PBE0-D3(BJ) run on gas-phase reaction GaMe2(OiPr) + HF → GaMeF(OiPr) + CH4 finished: enthalpy of reaction at 298 K = -101.7 kJ mol⁻¹, ΔS of reaction at T = 298 K and p = 1 bar = -17 J/(mol K)
ωB97M-V/C-PCM//B3LYP-D4 run on Si-H bond cleavage in Si(SiH₃)₃-H (Si cluster model) by aqueous HF, 3 further explicit waters, etchant at 1 mol/L, direct path with no adduct (remark: this method missed its lab check; the change with temperature is unreliable) finished: log10(k_Eyring/s⁻¹) per bond at 80 °C with 1 mol/L etchant = -5.9
hybrid DFT (HSE06) run on 4H-SiC, Hg_Si defect, in its lowest form at each charge (remark: not checked against measurements) finished: shift of the defect formation energy on -1.5% hydrostatic volume change, q = -2, Fermi level pinned at the valence band maximum = 266 meV, shift of the defect formation energy on +1.5% hydrostatic volume change, q = -2, Fermi level pinned at the valence band maximum = -262 meV, strain-induced shift in formation energy under -2% in-plane biaxial strain on (001), q = -2, E_F = E_VBM = 463 meV, strain-induced shift in formation energy under +2% in-plane biaxial strain on (001), q = -2, E_F = E_VBM = -807 meV, formation energy at -1% strain under [100] uniaxial stress relative to the unstrained crystal, charge state -2, energetically most favourable orientation, Fermi level at the valence band maximum = -15 meV, formation energy at +1% strain under [100] uniaxial stress relative to the unstrained crystal, charge state -2, energetically most favourable orientation, Fermi level at the valence band maximum = -199 meV
DFT (r2SCAN) run on amorphous InGaZnO_x (In/Ga/Zn molar ratio 10/1/1), In atom (bonded to 6 O; to 7 O without the defect; 2.60 Å from the defect) at an O vacancy (charge 0; the missing O was bonded to 4 In; nearest metals In at 1.7 Å, In at 2.3 Å, In at 2.6 Å, In at 2.7 Å and Ga at 3.4 Å) (remark: not checked against measurements; a learned potential made the glass; it may ionize in a larger cell; with the core hole its sign may differ) finished: initial-state In 1s binding energy relative to the average for indium in the defect-free film = 0.08 eV, initial-state indium 1s core-electron binding energy minus that of the same atom without the defect = 0.03 eV
hybrid DFT (HSE06) run on a-Al₂O₃/a-In₃GaZn₂O₈ interface with a nearby oxygen vacancy, 4.2 Å into the amorphous In3GaZn2O8 from interface 2, at a site bonded to 3 In, Fermi level at the VBM of amorphous In3GaZn2O8, against O2 molecules (remark: one site in one model; not checked against measurements) finished: ΔH_f (q = +1) = 1.45 eV, ΔH_f (q = 0) = 3.42 eV
PBE0-D3(BJ)//ωB97X-D3(BJ) run on reaction WCl₄Br(g) + e⁻ → WCl₃Br⁺(g) + Cl⁻(g) + e⁻ (remark: not checked against measurements) finished: 0 K thermochemical threshold energy = 7.25 eV
HSE06 on r2SCAN geometries run on interstitially incorporated Mg in amorphous LaAlO₃, Fermi level at mid-gap (remark: not checked against measurements; a learned potential made the glass) finished: minimum-energy charge state q = 2 e
HSE06 ΔSCF on r2SCAN+rVV10 geometries run on clean MgO(100), surface Mg atom (bonded to 5 O, and to F of the adsorbate; level with the adsorbate-free surface's top heavy atom; one of 2 alike) beside intact adsorbed CF2, coverage 0.71 per nm² (remark: its lab check passed, but had no case like this; its calibration, in a metal, may not carry over; at best metastable, as a reacted form is lower) finished: Mg 2p3/2 binding energy (referenced to the vacuum level of the adsorbate-free surface, calibrated to one measured line) = 54.26 eV
DFT (LDA) run on MoSe₂ with 4 layers stacked AbA, CaC, AbA, BaB from the bottom up, sites lettered from the bottom, anions in capitals (remark: not checked against measurements) finished: interplanar spacing across the van der Waals gap between layers 1 and 2 from the bottom = 3.044 angstrom, interplanar spacing across the van der Waals gap between layers 2 and 3 from the bottom = 3.048 angstrom, interplanar spacing across the van der Waals gap between layers 3 and 4 from the bottom = 3.046 angstrom
rev-vdW-DF2//r2SCAN+rVV10 run on bare InP (001) slab with a mixed-dimer 2×4 reconstruction, neutral C atom on P's site, 2.77 nm² cell (remark: r2SCAN+rVV10 missed its lab check; a carrier lies partly on the slab's underside; includes a rearrangement of the surface) finished: segregation energy from the seventh atomic layer to the top atomic layer (negative if favourable) = 0.58 eV
HSE06 on r2SCAN geometries run on W-doped InGaZnO₄ (R3m, 25% of Ga sites substituted, 3.1×10²¹ cm⁻³), crystal with Ga and Zn in separate layers, periodic array of neutral dopants, at the undoped r2SCAN lattice, site symmetry m, no spin-orbit coupling (remark: not checked against measurements; another form is close in energy, and other methods may prefer it; dopant states pin the Fermi level, so the carrier count is an estimate) finished: total spin moment per impurity = 2.93 Bohr magnetons, local spin moment m_W = 2.01 Bohr magnetons, magnetic moment μ_NN on the neighbors of W = 0.16 Bohr magnetons
ωB97M-V/SMD//B3LYP-D4 run on aqueous-phase rupture of the Si–O linkage by the OH⁻ ion in zirconium silicate modeled as the cluster Si(OH)₃-OZr(OH)₃, 3 further explicit waters, etchant at 1 mol/L, an alternative to the lowest path found, associative path (remark: this method missed its lab check; the metal has fewer neighbors than in many solids, so may react far more easily than its film; the metal may hold too few waters; forms with a further bridge, which can be much lower, were left out) finished: Gibbs free energy of activation ΔG‡ at 25 °C for the greatest climb from the reactants or any previously reached minimum = 77.6 kJ mol⁻¹